Computed values

wurtzite AlN with O on 6.25% of the anion sites and compensating vacancies on 2.08% of the cation sites, (0001) film at 0% biaxial strain, Al47N45O3 cell, uniform polarization reversal through the layered hexagonal structure by LDA => P$_s$ = ΔP/2 along the c axis 131.7 μC/cm2